{"compound": "polar orthorhombic (Pca21) Hf0.5Zr0.5O2 with V on 12.5% of the cation sites and compensating vacancies on 3.12% of the cation sites", "system": "stress-free, one quasi-random Zr14Hf13V4O64 cell, single domain, axis 1 the long one and 3 along the polarization as counted from fluorite", "method": "r²SCAN", "remark": "not checked against measurements; the polar phase is strongly distorted", "piezoelectric tensor component e33 [C/m2]": -2.25, "piezoelectric tensor component e31 [C/m2]": -3.16, "piezoelectric tensor component e32 [C/m2]": -1.69, "piezoelectric tensor component e15 [C/m2]": -0.37, "piezoelectric tensor component e24 [C/m2]": 0.32}
{"compound": "charge-compensated Gd/Ce co-doped polar orthorhombic HfO2 (Pca2_1) with Gd on 6.25% and Ce on 3.12% of cation sites and vacancies on 1.56% of O sites", "system": "stress-free, one quasi-random Hf29Gd2CeO63 cell, single domain, axis 1 the long one and 3 along the polarization as counted from fluorite", "method": "LDA", "remark": "not checked against measurements", "piezoelectric tensor component e33 [C/m2]": -1.41, "piezoelectric tensor component e31 [C/m2]": -0.92, "piezoelectric tensor component e32 [C/m2]": -1.36, "piezoelectric tensor component e15 [C/m2]": -0.06, "piezoelectric tensor component e24 [C/m2]": 0.71}
{"compound": "wurtzite AlN with Y on 8.33% of the cation sites", "system": "(0001) film at +1% biaxial strain, one quasi-random Al44Y4N48 cell, single domain", "method": "r2SCAN+rVV10", "remark": "not checked against measurements", "piezoelectric tensor component e33 [C/m2]": 1.90, "piezoelectric tensor component e31 [C/m2]": -0.60, "piezoelectric tensor component e15 [C/m2]": -0.27, "effective e31 of a clamped film [C/m2]": -1.30}
{"compound": "Lu-substituted wurtzite Al0.83Sc0.17N (12.5% cation-site substitution)", "system": "stress-free, one quasi-random Al34Sc8Lu6N48 cell, single domain", "method": "LDA", "remark": "not checked against measurements", "piezoelectric tensor component e33 [C/m2]": 2.55, "piezoelectric tensor component e31 [C/m2]": -0.80, "piezoelectric tensor component e15 [C/m2]": -0.28, "effective e31 of a clamped film [C/m2]": -2.43}
{"compound": "polar orthorhombic (Pca21) HfO2 with Y on 6.25% of the cation sites and compensating vacancies on 1.56% of the O sites", "system": "(111) film at +2% biaxial strain, one quasi-random Hf30Y2O63 cell, single domain, axis 1 the long one and 3 along the polarization as counted from fluorite", "method": "r2SCAN+rVV10", "remark": "not checked against measurements", "piezoelectric tensor component e33 [C/m2]": -1.38, "piezoelectric tensor component e31 [C/m2]": -2.34, "piezoelectric tensor component e32 [C/m2]": -1.70, "piezoelectric tensor component e15 [C/m2]": -0.38, "piezoelectric tensor component e24 [C/m2]": 0.62}
{"compound": "Er-substituted wurtzite GaN (16.7% cation-site substitution)", "system": "stress-free, one quasi-random Ga40Er8N48 cell, single domain", "method": "LDA", "remark": "not checked against measurements", "piezoelectric tensor component e33 [C/m2]": 1.34, "piezoelectric tensor component e31 [C/m2]": -0.57, "piezoelectric tensor component e15 [C/m2]": -0.33, "effective e31 of a clamped film [C/m2]": -1.12}
{"compound": "Be-substituted wurtzite ZnO (8.33% cation-site substitution)", "system": "(0001) film at +2% biaxial strain, one quasi-random Zn44Be4O48 cell, single domain", "method": "r²SCAN", "remark": "not checked against measurements", "piezoelectric tensor component e33 [C/m2]": 1.53, "piezoelectric tensor component e31 [C/m2]": -0.45, "piezoelectric tensor component e15 [C/m2]": -0.39, "effective e31 of a clamped film [C/m2]": -1.28}
{"compound": "wurtzite AlN alloyed with Zn and Ge at 16.7% and 16.7% of the cation sites, respectively", "system": "stress-free, one quasi-random Al32Zn8Ge8N48 cell, single domain", "method": "PBEsol", "remark": "not checked against measurements", "piezoelectric tensor component e33 [C/m2]": 1.16, "piezoelectric tensor component e31 [C/m2]": -0.54, "piezoelectric tensor component e15 [C/m2]": -0.34, "effective e31 of a clamped film [C/m2]": -0.87}
{"compound": "HfO2:Yb (Pca2₁, 6.25% cation-site substitution, 1.56% of O sites vacant for charge balance)", "system": "stress-free, one quasi-random Hf30Yb2O63 cell, single domain, axis 1 the long one and 3 along the polarization as counted from fluorite", "method": "HSE06", "remark": "not checked against measurements", "piezoelectric tensor component e33 [C/m2]": -1.17, "piezoelectric tensor component e31 [C/m2]": -1.59, "piezoelectric tensor component e32 [C/m2]": -1.31, "piezoelectric tensor component e15 [C/m2]": -0.25, "piezoelectric tensor component e24 [C/m2]": 0.52}
{"compound": "charge-compensated Al/Si co-doped polar orthorhombic HfO2 (Pca2_1) with Al on 12.5% and Si on 6.25% of cation sites and vacancies on 3.12% of O sites", "system": "stress-free, one quasi-random Hf26Al4Si2O62 cell, single domain, axis 1 the long one and 3 along the polarization as counted from fluorite", "method": "PBEsol", "remark": "not checked against measurements", "piezoelectric tensor component e33 [C/m2]": -1.48, "piezoelectric tensor component e31 [C/m2]": -0.84, "piezoelectric tensor component e32 [C/m2]": -1.40, "piezoelectric tensor component e15 [C/m2]": -0.21, "piezoelectric tensor component e24 [C/m2]": 1.01}
{"compound": "Hf0.5Zr0.5O2:Y (Pca2₁, 12.5% cation-site substitution, 3.12% of O sites vacant for charge balance)", "system": "(001) film at +2% biaxial strain, one quasi-random Hf14Zr14Y4O62 cell, single domain, axis 1 the long one and 3 along the polarization as counted from fluorite", "method": "LDA", "remark": "not checked against measurements", "piezoelectric tensor component e33 [C/m2]": -1.44, "piezoelectric tensor component e31 [C/m2]": -0.71, "piezoelectric tensor component e32 [C/m2]": -1.10, "piezoelectric tensor component e15 [C/m2]": -0.01, "piezoelectric tensor component e24 [C/m2]": 0.59}
{"compound": "Ge-alloyed polar Pca2₁ ZrO2 with Ge on 6.25% of cation sites", "system": "(111) film at +2% biaxial strain, one quasi-random Zr30Ge2O64 cell, single domain, axis 1 the long one and 3 along the polarization as counted from fluorite", "method": "PBEsol", "remark": "not checked against measurements", "piezoelectric tensor component e33 [C/m2]": -2.10, "piezoelectric tensor component e31 [C/m2]": -2.81, "piezoelectric tensor component e32 [C/m2]": -2.46, "piezoelectric tensor component e15 [C/m2]": -0.46, "piezoelectric tensor component e24 [C/m2]": 1.02}
{"compound": "wurtzite Al0.83Sc0.17N with La on 4.17% of the cation sites", "system": "stress-free, one quasi-random Al38Sc8La2N48 cell, single domain", "method": "PBEsol", "remark": "not checked against measurements", "piezoelectric tensor component e33 [C/m2]": 1.92, "piezoelectric tensor component e31 [C/m2]": -0.68, "piezoelectric tensor component e15 [C/m2]": -0.40, "effective e31 of a clamped film [C/m2]": -1.57}
{"compound": "ZnO (wurtzite)", "system": "(0001) film at +2% biaxial strain, single domain", "method": "PBEsol", "remark": "not checked against measurements", "piezoelectric tensor component e33 [C/m2]": 1.53, "piezoelectric tensor component e31 [C/m2]": -0.46, "piezoelectric tensor component e15 [C/m2]": -0.42, "effective e31 of a clamped film [C/m2]": -1.33}
{"compound": "ZrO2:Mg (Pca2₁, 3.12% cation-site substitution, 1.56% of O sites vacant for charge balance)", "system": "(111) film at +2% biaxial strain, one quasi-random Zr31MgO63 cell, single domain, axis 1 the long one and 3 along the polarization as counted from fluorite", "method": "r2SCAN+rVV10", "remark": "not checked against measurements", "piezoelectric tensor component e33 [C/m2]": -1.28, "piezoelectric tensor component e31 [C/m2]": -2.11, "piezoelectric tensor component e32 [C/m2]": -1.98, "piezoelectric tensor component e15 [C/m2]": -0.31, "piezoelectric tensor component e24 [C/m2]": 0.81}
{"compound": "La-substituted wurtzite AlN (8.33% cation-site substitution)", "system": "(0001) film at +3% biaxial strain, one quasi-random Al44La4N48 cell, single domain", "method": "PBEsol", "remark": "not checked against measurements", "piezoelectric tensor component e33 [C/m2]": 2.34, "piezoelectric tensor component e31 [C/m2]": -0.50, "piezoelectric tensor component e15 [C/m2]": -0.25, "effective e31 of a clamped film [C/m2]": -1.51}